DFT results

[DFT-r2SCAN] PtSSe in C2 (remark: doubtful: it includes the strain energy of another functional's geometry): energy of formation = -0.43 eV/atom
[DFT-PBEsol] CrN in P-6m2: energy of formation = -0.73 eV/atom; vs measured: CrN (γ, Fm-3m): formation enthalpy -29 kcal/mol